Co2Si2Y (No. 139) | RPBE + Boltzmann transport (remark: the same calculation in r2SCAN missed its lab check) | phonon-limited electrical resistivity along a at 295 K: 18.9 μΩ-cm | electron-phonon resistivity at 295 K along [001]: 10.4 μΩ-cm | direction-averaged phonon-limited resistivity at 295 K: 14.9 μΩ-cm
hcp hafnium (No. 194) | r2SCAN + Boltzmann transport with electron-phonon scattering | phonon-limited electrical resistivity along a at 295 K: 27.6 μΩ-cm | electron-phonon resistivity at 295 K along [001]: 26.1 μΩ-cm | electron-phonon resistivity ρ_e-ph at 295 K (inverse of the orientationally averaged conductivity): 27.1 μΩ-cm | electron mean free path at 295 K, ρλ/ρ_ph: 5.21 nm
GaPd (No. 198) | r2SCAN + Boltzmann transport with electron-phonon scattering (remark: this method missed its lab check) | resistivity due to electron-phonon scattering at 295 K: 14.4 μΩ-cm | electron mean free path at 295 K, ρλ/ρ_ph: 11.2 nm
molybdenum phosphide (MoP) (No. 187) | r2SCAN+SOC + Boltzmann transport (remark: the same calculation in r2SCAN missed its lab check) | phonon-limited electrical resistivity along a at 295 K: 12.3 μΩ-cm | electron-phonon resistivity at 295 K along [001]: 9.05 μΩ-cm | direction-averaged phonon-limited resistivity at 295 K: 11.0 μΩ-cm
Co2HfSi2 (No. 139) | r2SCAN+SOC + Boltzmann transport (remark: the same calculation in r2SCAN missed its lab check) | phonon-limited electrical resistivity along a at 295 K: 18.5 μΩ-cm | electron-phonon resistivity at 295 K along [001]: 7.64 μΩ-cm | direction-averaged phonon-limited resistivity at 295 K: 12.6 μΩ-cm
L12 Rh3Ta | RPBE + Boltzmann transport with electron-phonon scattering (remark: the same calculation in r2SCAN missed its lab check) | resistivity due to electron-phonon scattering at 295 K: 9.42 μΩ-cm | electron mean free path at 295 K, ρλ/ρ_ph: 10.6 nm
NaCl-type tin arsenide | PBEsol + Boltzmann transport (remark: the same calculation in r2SCAN missed its lab check; the phonons aren't converged) | resistivity due to electron-phonon scattering at 295 K: 7.45 μΩ-cm | resistivity due to electron-phonon scattering at 373 K: 9.54 μΩ-cm | resistivity due to electron-phonon scattering at 673 K: 17.5 μΩ-cm
4H-elemental silver | RPBE + Boltzmann transport | phonon-limited electrical resistivity along a at 295 K: 2.36 μΩ-cm | electron-phonon resistivity at 295 K along [001]: 2.30 μΩ-cm | direction-averaged phonon-limited resistivity at 295 K: 2.34 μΩ-cm
L21 Cu2InSc | RPBE + Boltzmann transport with electron-phonon scattering (remark: the same calculation in r2SCAN missed its lab check) | resistivity due to electron-phonon scattering at 295 K: 15.7 μΩ-cm | electron mean free path at 295 K, ρλ/ρ_ph: 8.72 nm
damiaoite (In2Pt) | RPBE + Boltzmann transport (remark: the same calculation in r2SCAN missed its lab check) | resistivity due to electron-phonon scattering at 295 K: 6.98 μΩ-cm | resistivity due to electron-phonon scattering at 373 K: 8.89 μΩ-cm | resistivity due to electron-phonon scattering at 673 K: 16.2 μΩ-cm
alpha-Cr2Ti | RPBE + Boltzmann transport (remark: the same calculation in r2SCAN missed its lab check) | resistivity due to electron-phonon scattering at 295 K: 16.1 μΩ-cm | resistivity due to electron-phonon scattering at 373 K: 21.2 μΩ-cm | resistivity due to electron-phonon scattering at 673 K: 40.7 μΩ-cm
MoPt (No. 51), cell setting with b < a < c | r2SCAN + Boltzmann transport with electron-phonon scattering (remark: this method missed its lab check) | phonon-limited electrical resistivity along a at 295 K: 15.8 μΩ-cm | electrical resistivity due to phonon scattering at 295 K, current along b: 13.8 μΩ-cm | electron-phonon resistivity at 295 K along [001]: 32.3 μΩ-cm | electron-phonon resistivity ρ_e-ph at 295 K (inverse of the orientationally averaged conductivity): 18.0 μΩ-cm | electron mean free path at 295 K, ρλ/ρ_ph: 5.55 nm
AlAu (No. 11) | PBEsol + Boltzmann transport (remark: the same calculation in r2SCAN missed its lab check) | phonon-limited resistivity at 295 K, xx component, along a: 15.7 μΩ-cm | ρ_yy at 295 K (phonon-limited, along b): 12.9 μΩ-cm | phonon-limited ρ_zz at T = 295 K: 7.19 μΩ-cm | phonon-limited resistivity at 295 K, xz component: 1.06 μΩ-cm | direction-averaged phonon-limited resistivity at 295 K: 10.6 μΩ-cm
MAX-phase niobium gallium carbide | r2SCAN + Boltzmann transport with electron-phonon scattering (remark: this method missed its lab check) | phonon-limited electrical resistivity along a at 295 K: 18.6 μΩ-cm | electron-phonon resistivity at 295 K along [001]: 51.4 μΩ-cm | electron-phonon resistivity ρ_e-ph at 295 K (inverse of the orientationally averaged conductivity): 23.7 μΩ-cm | electron mean free path at 295 K, ρλ/ρ_ph: 5.44 nm
Ti2GaC MAX phase (P63/mmc) | r2SCAN + Boltzmann transport with electron-phonon scattering (remark: this method missed its lab check) | phonon-limited electrical resistivity along a at 295 K: 10.6 μΩ-cm | electron-phonon resistivity at 295 K along [001]: 52.6 μΩ-cm | electron-phonon resistivity ρ_e-ph at 295 K (inverse of the orientationally averaged conductivity): 14.4 μΩ-cm | electron mean free path at 295 K, ρλ/ρ_ph: 11.2 nm
CsCl-type MgRh (No. 221) | r2SCAN + Boltzmann transport (remark: this method missed its lab check) | resistivity due to electron-phonon scattering at 295 K: 4.22 μΩ-cm | resistivity due to electron-phonon scattering at 373 K: 5.43 μΩ-cm | resistivity due to electron-phonon scattering at 673 K: 10.2 μΩ-cm
CrB-type VB (Cmcm) | r2SCAN + Boltzmann transport (remark: this method missed its lab check) | phonon-limited electrical resistivity along a at 295 K: 13.2 μΩ-cm | electrical resistivity due to phonon scattering at 295 K, current along b: 8.66 μΩ-cm | electron-phonon resistivity at 295 K along [001]: 8.82 μΩ-cm | direction-averaged phonon-limited resistivity at 295 K: 9.85 μΩ-cm